First-principles data

HSE06 ΔSCF gives a Si atom (bonded to 4 Si at 2.35 to 2.36 Å; 3.0 Å from the defect's centre; 6.5 Å into the Si from the interface) at interstitial H (charge +1; 7.6 Å into the Si from the interface) in a stack of SiO2 on Si(110) (remark: atoms' shifts narrowly missed their lab check; one small model of the interface; the frozen core made Si's shifts 12% too large in test molecules) a XPS binding-energy shift of Si 2p from the same atom's defect-free value of 0.41 eV.
r²SCAN ΔSCF gives Te on a lattice site (Te_Si) in diamond cubic elemental silicon (charge +2, atom: Si with 3 Si at 2.35 Å and 1 Te at 2.62 Å, 2.6 Å from the defect) (remark: such values missed their lab check; one k-point can split like atoms by about 0.3 eV; the frozen core may make Si's shifts 10 to 20% too large) a Si 2p binding energy shift with respect to the pristine bulk of 1.29 eV, an initial-state Si 2p binding-energy shift with respect to the pristine crystal of 1.33 eV and a final-state contribution to the Si 2p core-level shift relative to the perfect crystal of -0.04 eV.
r²SCAN ΔSCF on HSE06 geometries gives a Si atom (bonded to 3 Si at 2.39 to 2.43 Å and 1 Ge at 2.42 Å; 2.3 Å into the Si0.5Ge0.5 from the interface) in a stack of SiO2/Si0.5Ge0.5(001) stack (unstrained substrate) (remark: atoms' shifts narrowly missed their lab check; one small model of the interface; the alloy is an ordered stand-in; the frozen core made Si's shifts 12% too large in test molecules) a core-level shift (CLS) of Si 2p from its mean binding energy at interior sites of the Si0.5Ge0.5 of -0.08 eV.
r²SCAN ΔSCF on HSE06 geometries gives a Si atom (bonded to 3 O at 1.62 to 1.64 Å and 1 Si at 2.49 Å; 1.5 Å from the defect's centre; 4.9 Å into the amorphous SiO2 from the interface) at an O vacancy (charge 0; 4.4 Å into the amorphous SiO2 from the interface) in a stack of amorphous SiO2 on amorphous InGaZnO4 (model 2) (remark: atoms' shifts narrowly missed their lab check; one small model of the interface; the frozen core made Si's shifts 12% too large in test molecules) a Si 2p core-electron binding energy shift (ΔCEBE), zeroed at the interior average of the amorphous SiO2 film without the defect of -0.73 eV.
HSE06 ΔSCF gives a Si atom (bonded to 1 H at 1.55 Å, 1 O at 1.68 Å and 3 Si at 2.36 to 2.58 Å; bonded to the added H; 0.6 Å into the Si0.75Ge0.25 from the interface) at interstitial H (charge -1; 0.2 Å into the amorphous SiO2 from the interface) in a stack of SiO2 on Si0.75Ge0.25(001) strained to Si (remark: atoms' shifts narrowly missed their lab check; one small model of the interface; the alloy is an ordered stand-in; the frozen core made Si's shifts 12% too large in test molecules) a XPS binding-energy shift of Si 2p from the same atom's defect-free value of -0.77 eV.
HSE06 ΔSCF gives a Si atom (bonded to 4 N at 1.70 to 1.80 Å; 1.8 Å from the defect's centre; 2.6 Å into the amorphous Si3N4 from the interface at the metal face (0001) of Al0.25Ga0.75N) at an N dangling bond (backed by two Si) (charge -1; 3.2 Å into the amorphous Si3N4 from the interface at the metal face (0001) of Al0.25Ga0.75N) in a stack of Si3N4/Al0.25Ga0.75N structure with polar interfaces (remark: atoms' shifts narrowly missed their lab check; one small model of the interface; the defect has rebonded away from its first site; the frozen core made Si's shifts 12% too large in test molecules) a Si 2p core-electron binding energy shift (ΔCEBE), zeroed at the interior average of the amorphous Si3N4 film without the defect of -0.70 eV.
r²SCAN ΔSCF on HSE06 geometries gives a Si atom (bonded to 3 O at 1.60 to 1.63 Å and 1 Si at 2.33 Å; 0.7 Å into the Si from the interface) in a stack of Si4O5N2 on Si(001) (remark: atoms' shifts narrowly missed their lab check; one small model of the interface; the frozen core made Si's shifts 12% too large in test molecules) a Si 2p CLS vs. mean BE inside the Si of 2.05 eV.
HSE06 ΔSCF predicts that a Si atom (bonded to 2 O at 1.60 to 1.63 Å, 1 N at 1.74 Å and 1 Si at 2.43 Å; 1.5 Å from the defect's centre; 1.8 Å into the amorphous SiO2 from the interface at the Si face (0001) of 4H-SiC) at an O vacancy (charge 0; 2.0 Å into the amorphous SiO2 from the interface at the Si face (0001) of 4H-SiC) in a stack of nitrided SiO2 on the polar faces of 4H-SiC (remark: atoms' shifts narrowly missed their lab check; one small model of the interface; the frozen core made Si's shifts 12% too large in test molecules; includes this model's interface dipole) has a Si 2p binding energy minus its average over interior sites of the 4H-SiC without the defect of 1.22 eV.